First-principles data

According to PET-OMAD-S (machine-learned potential), SnGeSiN4 (Cm) has a softest optical mode frequency at q = 0 (negative if unstable) of 108.1 cm⁻¹.
At the EAM (force field) level, CoAgCu3 (#44) (remark: doubtful: it relaxed to a cell whose proportions differ from the given one's by over 8%) shows a softest optical mode frequency at q = 0 (negative if unstable) of 86.58 cm⁻¹.
According to MACE-MPA-0 (machine-learned potential), Pd2Pt3 (#166) has a softest optical mode frequency at q = 0 (negative if unstable) of 43.07 cm⁻¹.
At the PET-OMAD-S (machine-learned potential) level, Au3Cu3Sn5Bi (#156) shows a softest optical mode frequency at q = 0 (negative if unstable) of 33.13 cm⁻¹.
According to DFT-PBE, sphalerite (ZnS) (+0.5% uniaxial deformation along [110]) has a softest optical mode frequency at q = 0 (negative if unstable) of 259.1 cm⁻¹, an average ε∞ of 5.925 and a directionally averaged long-wavelength refractive index of 2.434. As measured, unstrained ZnS (cubic, F-43m) has a refractive index of 2.36 (polycrystal, at 600 nm, CVD, hot isostatically pressed, multispectral grade). As measured, unstrained ZnS (zincblende, F-43m) has an electronic permittivity of 5.14.
According to PET-OMat-S (machine-learned potential), PbMgSSe (#25) has a softest optical mode frequency at q = 0 (negative if unstable) of 69.86 cm⁻¹.
At the MACE-MPA-0 (machine-learned potential) level, YMg2 (P63/mmc) shows a softest optical mode frequency at q = 0 (negative if unstable) of 72.27 cm⁻¹.
At the DFT-PBEsol level, ordered W0.5Mo0.5O3 (#99) ((001) biaxial strain, ε = -0.8%) (remark: doubtful) shows a softest optical mode frequency at q = 0 (negative if unstable) of -404.8 cm⁻¹.
At the DFT-PBEsol level, ordered ZnS0.75Se0.25 (#156) shows a softest optical mode frequency at q = 0 (negative if unstable) of 45.81 cm⁻¹.
At the MACE-MPA-0 (machine-learned potential) level, Ba4SrZr5O15 (#65) shows a softest optical mode frequency at q = 0 (negative if unstable) of -71.07 cm⁻¹.
According to DFT-PBE, NaAlSi (#129) ((110) biaxial strain, ε = +1%) has a softest optical mode frequency at q = 0 (negative if unstable) of 96.95 cm⁻¹.
At the DFT-PBEsol level, ordered MgSe0.25Te0.75 (#115) ((100) biaxial strain, ε = +0.75%) shows a softest optical mode frequency at q = 0 (negative if unstable) of 42.59 cm⁻¹.
At the DFT-PBEsol level, rhodochrosite (MnCO3) (R-3c) shows a softest optical mode frequency at q = 0 (negative if unstable) of 140.1 cm⁻¹.
At the MACE-MPA-0 (machine-learned potential) level, a 2D sheet of WSSe (under an in-plane biaxial strain of +1.5%) shows a softest optical mode frequency at q = 0 (negative if unstable) of 173.5 cm⁻¹.
According to PET-OMAD-S (machine-learned potential), Ti2PdZn (P4/mmm) (-3% biaxial strain in the (001) plane, other dimensions held) (remark: doubtful: it relaxed to a cell whose proportions differ from the given one's by over 8%) has a softest optical mode frequency at q = 0 (negative if unstable) of 146.2 cm⁻¹.
At the PET-MAD-S 1.6+D3(BJ) (machine-learned potential) level, GeS2 (#137) shows a softest optical mode frequency at q = 0 (negative if unstable) of 37.71 cm⁻¹.